Computed values

| formula | system | functional | weight of Sc-centered 3d orbitals in the relaxed anion's excess-electron orbital [%] | weight of Sc-centered 4s orbitals in the relaxed anion's excess-electron orbital [%] | fraction of the relaxed anion's excess-electron orbital outside the occupied free-atom shells [%] | r$_{rms}$ of the extra electron's orbital in the relaxed anion [Å] |
|---|---|---|---|---|---|---|
| gaseous Sc(SiMe3)Cl2 | name: dichloro(trimethylsilyl)scandium | ωB97M-V//ωB97X-D3(BJ) | 63 | 20 | 17 | 1.5 |
| gaseous ScCl2(OMe) | name: dichloro(methoxo)scandium | ωB97M-V//ωB97X-D3(BJ) | 55 | 30 | 15 | 1.8 |